Computed values

crystal  space group  case  functional  remark  result
Si$_{5}$C$_{7}$  Cm  +0.5% (010) biaxial strain  DFT (LDA)  -  density of electronic states g(E) within roughly 0.4 eV on either side of the Fermi level 0.098 states/eV per atom
HfVTi$_{2}$O$_{8}$  Cmm2  +1% (100) biaxial strain  DFT-PBEsol  doubtful: the average over energy may be far from the value at the Fermi level itself, and can even change the other way  density of electronic states g(E) within roughly 0.4 eV on either side of the Fermi level 0.281 states/eV per atom
WVO$_{4}$  P2/m  -  DFT-PBE  -  density of electronic states g(E) within roughly 0.4 eV on either side of the Fermi level 0.469 states/eV per atom; highest spin magnetic moment among all atomic sites 1.309 μB
Ni4GeSi3  P21  -  SCAN  -  density of electronic states g(E) within roughly 0.4 eV on either side of the Fermi level 0.264 states/eV per atom
WZrS$_{2}$Te$_{2}$  Pm  -  DFT (LDA)  -  density of electronic states g(E) within roughly 0.4 eV on either side of the Fermi level 0.332 states/eV per atom
Sn$_{2}$GePb$_{5}$  P3m1  -  DFT-PBE  -  density of electronic states g(E) within roughly 0.4 eV on either side of the Fermi level 0.288 states/eV per atom
Ba$_{3}$Mo$_{2}$O$_{7}$  I4/mmm  -  vdW-DF-cx  -  density of electronic states g(E) within roughly 0.4 eV on either side of the Fermi level 0.379 states/eV per atom
Pb$_{13}$Si$_{3}$  P3m1  -  DFT (r2SCAN)  -  density of electronic states g(E) within roughly 0.4 eV on either side of the Fermi level 0.351 states/eV per atom